We ran PBE+D2 on aluminium nitride (Fm-3m) ((111)-plane biaxial strain: -1.6%) and found that its elastic strain energy is 9.824 meV/atom and its mean in-plane stress σ<sub>∥</sub> (positive = tensile) is -12.12 GPa. When Bi<sub>2</sub>LaLiO<sub>7</sub> (I-4m2) (applied [100]–[001] shear of +1.8%) is calculated with DFT-PBE, the elastic strain energy is 0.315 meV/atom and the shear component of the stress tensor is 0.350 GPa. When potassium metaarsenite (Pbcm) ((100)-plane biaxial strain: -2%) is calculated with MACE-MPA-0 (machine-learned potential), the elastic strain energy is 4.168 meV/atom and the mean in-plane stress σ<sub>∥</sub> (positive = tensile) is -1.773 GPa. When SrAl2HfO6 (Imm2) (+2% biaxial strain in the (100) plane) is calculated with PET-OMat-S (machine-learned potential), the elastic strain energy is 9.749 meV/atom and the mean in-plane stress σ<sub>∥</sub> (positive = tensile) is 7.029 GPa. When WLa<sub>2</sub>MgO<sub>6</sub> (R-3) ((11-20)-plane biaxial strain: +3.6%) is calculated with PET-OMat-S (machine-learned potential), the elastic strain energy is 6.652 meV/atom and the mean in-plane stress σ<sub>∥</sub> (positive = tensile) is 4.215 GPa. When Cu2O (Pn-3m) (+0.75% biaxial strain in the (001) plane) is calculated with rigid-ion Morse (force field), the elastic strain energy is -0.118 meV/atom and the mean in-plane stress σ<sub>∥</sub> (positive = tensile) is -0.197 GPa. When SnHfS<sub>2</sub>Se<sub>2</sub> (P3m1) ((0001)-plane biaxial strain: -4.5%) is calculated with PET-MAD-S 1.6+D3(BJ) (machine-learned potential), the elastic strain energy is 50.83 meV/atom and the mean in-plane stress σ<sub>∥</sub> (positive = tensile) is -7.805 GPa. We ran DFT-PBE on silicon dioxide (P6<sub>3</sub>22) (ε<sub>biax</sub> = +1.5% in the (11-20) plane, all other strains zero) and found that its elastic strain energy is 4.041 meV/atom and its mean in-plane stress σ<sub>∥</sub> (positive = tensile) is 2.649 GPa. When SnMnN<sub>2</sub> (C2/m) (ε<sub>biax</sub> = +2.4% in the (010) plane, all other strains zero) is calculated with MACE-MPA-0 (machine-learned potential), the elastic strain energy is 11.06 meV/atom and the mean in-plane stress σ<sub>∥</sub> (positive = tensile) is 6.044 GPa. When MoCrBiAgO<sub>8</sub> (I-4) ((110)-plane biaxial strain: -3%) is calculated with CHGNet 0.3.0 (machine-learned potential), the elastic strain energy is 6.652 meV/atom and the mean in-plane stress σ<sub>∥</sub> (positive = tensile) is -2.619 GPa. When Zn5Se4Te (I-4m2) (-1% biaxial strain in the (100) plane) is calculated with PBE+D3(BJ), the elastic strain energy is 1.643 meV/atom and the mean in-plane stress σ<sub>∥</sub> (positive = tensile) is -1.141 GPa. We ran PET-OMat-S (machine-learned potential) on Fe2Co3Ni3 (Pmmm) (+2.4% uniaxial strain along [100], other dimensions held) and found that its elastic strain energy is 4.598 meV/atom and its uniaxial stress (tension positive) is 5.491 GPa. We ran PET-OMat-S (machine-learned potential) on PtPdAuIn (Pmm2) (+1% biaxial strain in the (001) plane) and found that its elastic strain energy is 2.022 meV/atom and its mean in-plane stress σ<sub>∥</sub> (positive = tensile) is 1.887 GPa. We ran DFT-PBE on ordered Mg<sub>0.5</sub>Cd<sub>0.25</sub>Zn<sub>0.25</sub>O (P4/mmm) ([110] axis strained uniaxially by -2%) and found that its elastic strain energy is 3.010 meV/atom and its uniaxial stress (tension positive) is -4.256 GPa. When titania (P3<sub>1</sub>21) ([1-100] axis strained uniaxially by +0.8%) is calculated with GFN1-xTB (tight binding), the elastic strain energy is 0.159 meV/atom and the uniaxial stress (tension positive) is 0.376 GPa. We ran DFT-PBEsol on vacancy-ordered double perovskite Cs2SnCl6 (Fm-3m) (+1.5% biaxial strain in the (001) plane, other dimensions held) and found that its elastic strain energy is 0.925 meV/atom and its mean in-plane stress σ<sub>∥</sub> (positive = tensile) is 0.325 GPa. When 3C-SiC (F-43m) (+4.5% biaxial strain in the (001) plane) is calculated with GFN1-xTB (tight binding), the elastic strain energy is 46.86 meV/atom and the mean in-plane stress σ<sub>∥</sub> (positive = tensile) is 14.26 GPa. We ran PET-OMat-S (machine-learned potential) on ordered In<sub>0.5</sub>Al<sub>1.5</sub>O<sub>3</sub> (Cm) (ε<sub>biax</sub> = -2.25% in the (100) plane, all other strains zero) and found that its elastic strain energy is 14.69 meV/atom and its mean in-plane stress σ<sub>∥</sub> (positive = tensile) is -10.14 GPa. We ran DFT-PBE on ZnHg<sub>2</sub>PbTe<sub>4</sub> (Pmm2) ((001)-plane biaxial strain: -0.5%) and found that its elastic strain energy is 0.422 meV/atom and its mean in-plane stress σ<sub>∥</sub> (positive = tensile) is -0.140 GPa. We ran PET-MAD-S 1.6+D3(BJ) (machine-learned potential) on ordered AlP<sub>0.5</sub>Sb<sub>0.5</sub> (R3m) (-3% strain along [0001], no Poisson relaxation) and found that its elastic strain energy is 9.328 meV/atom and its uniaxial stress (tension positive) is -4.133 GPa. When Pt<sub>3</sub>Zn<sub>2</sub>La (Cmmm) ([010] axis strained uniaxially by +1.6%) is calculated with DFT-PBEsol, the elastic strain energy is 1.370 meV/atom and the uniaxial stress (tension positive) is 1.557 GPa. We ran PET-OMat-S (machine-learned potential) on NiPtCo<sub>2</sub>Si<sub>4</sub> (Pm) ((010)-plane biaxial strain: -1%) and found that its elastic strain energy is 1.167 meV/atom and its mean in-plane stress σ<sub>∥</sub> (positive = tensile) is -1.469 GPa. When ordered Si<sub>0.5</sub>Ge<sub>0.25</sub>Sn<sub>0.25</sub> (P-4m2) ([001] axis strained uniaxially by -3%) is calculated with DFT (r2SCAN), the elastic strain energy is 6.604 meV/atom and the uniaxial stress (tension positive) is -2.827 GPa. We ran PET-MAD-S 1.6 (machine-learned potential) on wurtzite indium(III) antimonide ((10-10)-plane biaxial strain: +1%) and found that its elastic strain energy is 1.957 meV/atom and its mean in-plane stress σ<sub>∥</sub> (positive = tensile) is 0.842 GPa. We ran CHGNet 0.3.0 (machine-learned potential) on ordered Hg<sub>0.5</sub>Zn<sub>0.5</sub>S<sub>0.5</sub>Se<sub>0.5</sub> (R3m) ((0001)-plane biaxial strain: +2%) and found that its elastic strain energy is 2.388 meV/atom and its mean in-plane stress σ<sub>∥</sub> (positive = tensile) is 0.731 GPa. When Li<sub>2</sub>N<sub>2</sub>S<sub>3</sub>O<sub>3</sub> (C2) (+2% strain along [100], no Poisson relaxation) is calculated with PET-OMat-S (machine-learned potential), the elastic strain energy is 0.570 meV/atom and the uniaxial stress (tension positive) is 0.583 GPa. We ran DFT (LDA) on 1T-tin(IV) sulfide (applied [11-20]–[0001] shear of +1.5%) (remark: doubtful: it includes the strain energy of another functional's geometry) and found that its elastic strain energy is 0.119 meV/atom. We ran GFN1-xTB (tight binding) on ordered In<sub>0.75</sub>Al<sub>0.25</sub>N (R3m) ((0001)-plane biaxial strain: +1.6%) and found that its elastic strain energy is 3.548 meV/atom and its mean in-plane stress σ<sub>∥</sub> (positive = tensile) is 2.161 GPa. We ran DFT-PBE on WMoCuAl₅ (P4/mmm) (ε_biax = -0.8% in the (001) plane) and found that its elastic strain energy is 2.495 meV/atom. When ordered AlP<sub>0.25</sub>As<sub>0.75</sub> (Amm2) ((001)-plane biaxial strain: -2.4%) is calculated with DFT-PBEsol, the elastic strain energy is 9.494 meV/atom and the mean in-plane stress σ<sub>∥</sub> (positive = tensile) is -2.899 GPa. We ran DFT-PBE on Re<sub>2</sub>YSiC (Cmcm) (ε<sub>biax</sub> = +2% in the (001) plane, all other strains zero) (remark: doubtful) and found that its elastic strain energy is 16.09 meV/atom. We ran PET-OMat-S (machine-learned potential) on CrMo<sub>2</sub>N<sub>3</sub> (Cmc2<sub>1</sub>) (ε<sub>biax</sub> = +2.4% in the (001) plane, all other strains zero) and found that its elastic strain energy is 17.10 meV/atom and its mean in-plane stress σ<sub>∥</sub> (positive = tensile) is 10.97 GPa.